Computed values

When a kink in the A step (close-packed, with a square microfacet) on the (111) surface of Pt (space group Fm-3m) (unreconstructed, from the vicinal (15 13 23) surface with kinks 12.5 Å apart and terraces 9.1 Å wide, for the Pt atom with 8 neighbours within 3.32 Å) is calculated with PBEsol, the z − z_bulk (z along the outward normal of the vicinal surface) is -0.13 angstrom, the average relative bond-length change Δd/d_bulk is -1.1 % and the occupied d-band center relative to the Fermi level is -2.69 eV. When the first-order saddle point for formation of MoF4 and HF from MoF5 and atomic H via gas-phase abstraction (on the triplet potential energy surface) is calculated with ωB97X-D3(BJ), the breaking Mo–F bond length is 1.94 angstrom, the Mayer bond order for the Mo-F bond being cleaved is 0.72, the distance between the H and F atoms of the bond being made is 1.81 angstrom and the Mayer bond order between the bond-forming H and F atoms is 0.10. We ran r2SCAN on Zr on Al's site paired with one Al vacancy in ZrAl (space group Cmcm) (remark: not checked against measurements; uses lower magnetic states in which it wasn't relaxed) and found that its migration volume for diffusion along [100] is 5.1 Å³, its attempt frequency for hops along the a axis (Vineyard theory) is 9.3 THz and its magnitude of the unstable-mode frequency at the saddle point along the a direction is 3.9 THz. We ran r2SCAN on B3 (zinc blende) Al0.83Sc0.17N with compensating vacancy fractions of 4.17% on the cation site and 4.17% on the N site (cell and ions relaxed to zero stress, single Al38Sc8N46 SQS cell) and found that its a is 4.465 angstrom. We ran r2SCAN+rVV10 on an O atom (bonded to H and C, and to Al of the surface) of intact adsorbed EtOH on bare, unpassivated (0001) surface of the α polymorph of Al2O3 (adsorbate coverage of 0.73 per nm²) and found that its interatomic distance between bonded O and H atoms is 0.97 angstrom, its interatomic distance between bonded O and C atoms is 1.47 angstrom, its adsorbate–surface O–Al bond length is 1.90 angstrom and its height above the topmost non-hydrogen atom of the adsorbate-free surface is 2.1 angstrom. When SiCl4 adsorbed on bare monoclinic HfO2(-111) (coverage 0.76 per nm², intact) is calculated with r2SCAN+rVV10 (remark: at best metastable, as a reacted form is lower in r2SCAN+rVV10), the shortest Cl(adsorbate)-Hf(surface) bond length is 2.66 angstrom, the shortest Si(adsorbate)-O(surface) bond length is 1.68 angstrom and the largest-magnitude change in Si-Cl bond length on adsorption (signed) is 0.191 angstrom. We ran ωB97M-V//r2SCAN+rVV10 on EtSH adsorbed on Si0.5Ge0.5(100)-(2×1), with one H on each dimer atom (intact molecule, surface coverage 0.82 nm^-2) (remark: not checked against measurements; one random arrangement of the alloy) and found that its electronic adsorption energy ΔE_ads, exothermic negative is -0.35 eV. We ran RPBE on Sb on Sc's site in L12 Al3Sc (space group Pm-3m) (remark: not checked against measurements) and found that its relaxation volume is 11.5 Å³, its biaxial strain coefficient of the formation energy, (001) plane, tensile strain positive is -93 meV/% and its formation energy change per unit tensile strain under [100] uniaxial stress is -38 meV/%. When dicobalt hexacarbonyl tert-butylacetylene adsorbed on bare anatase TiO2(101) (intact molecule, surface coverage 0.52 nm^-2) is calculated with HSE06-D3//r2SCAN+rVV10 (remark: not checked against measurements), the electronic adsorption energy ΔE_ads, exothermic negative is -1.41 eV. When a Cl atom (in Cl3Mo; bonded to Mo, and to Si of the surface; one of 3 alike) of reacted MoCl5 (split into Cl3Mo (on Co and Si), Cl (on Co and Si) and Cl (on Si)) on clean CoSi2(111) with the surface stacking sequence Si/Co/Si (adsorbate coverage of 0.91 per nm²) is calculated with RPBE ΔSCF on r2SCAN+rVV10 geometries (remark: its lab check passed, but had no case like this; other products may be lower), the Cl 2p3/2 binding energy (referenced to the Fermi level, calibrated to one measured line) is 198.56 eV. When an O atom (bonded to 4 In at 2.16 to 2.22 Å) in amorphous indium gallium zinc oxide with an atomic ratio of In:Ga:Zn = 2:1:1 (quenched, defect-free, sample ID 3) is calculated with LAK on r2SCAN geometries (remark: such values missed their lab check; a learned potential made the glass), the C_Q (e²qQ/h) of ¹⁷O is -1.17 MHz. We ran HSE06 on the N dopant at the O site of amorphous Ga-Zn-O with cation ratio Ga:Zn = 5:1 (O site, first coordination shell in the undefected structure: 2 Ga (1.84, 1.86 Å) + 1 Zn (2.03 Å)) (remark: a learned potential made the glass; not checked against measurements, and a related check on crystals missed; the RPA puts such levels lower in energy; one site in one model) and found that its transition level (+/-) below E_c is 1.72 eV. When gaseous Al(N(CH3)2)(CH3)2 is calculated with PBE0-D3(BJ), the Al–C distance, centre to ligand is 1.956 angstrom, the Al–N distance, centre to ligand is 1.781 angstrom, the IAO charge on the central Al is 1.15 e and the partial atomic charge of the central Al by Bader partitioning is 2.33 e. We ran PBE0-D3(BJ)//ωB97X-D3(BJ) on gaseous MgH(NHMe) (name: hydrido(methylamido)magnesium) (remark: not checked against measurements) and found that its vertical ionization potential is 7.90 eV, its adiabatic IP is 7.61 eV, its adiabatic electron affinity (AEA) is 0.32 eV and its anion vertical detachment energy is 0.82 eV. When MoO2Cl2 adsorbed on a full inhibitor layer of 1,3-dimethylimidazol-2-ylidene (bound by IMe → C5H7N2* + ½ H2; 2.6 per nm²) on bare Mo(110) (1.54 nm² cell, gas at 10 Pa) is calculated with transition-state theory on rev-vdW-DF2//r2SCAN+rVV10 (remark: not checked against measurements; the inhibitors move aside, over an unknown barrier; with estimated vibrations), the common logarithm of the fraction of sites occupied by the intact molecule at equilibrium at 400 °C, disregarding reactions is -4.0. We ran B2GP-PLYP-D3(BJ)//ωB97X-D3(BJ) on the I-loss channel forming SiClBr2⁻ in DEA to gaseous SiClBr2I (remark: not checked against measurements) and found that its thermochemical onset at 0 K is 0.00 eV.